| compound | space group | functional | number of electrons in occupied 5p states per Cs atom | occupied Cs 5p band centre relative to the VBM [eV] | number of electrons in occupied 5d states per Ce atom | occupied Ce 5d band centre relative to the VBM [eV] | number of electrons in occupied 4f states per Ce atom | occupied Ce 4f band centre relative to the VBM [eV] |
|---|---|---|---|---|---|---|---|---|
| CsCeO(AsO4) | C2/c | r²SCAN | 5.9 | -5.83 | 1.4 | -2.66 | 0.9 | -1.02 |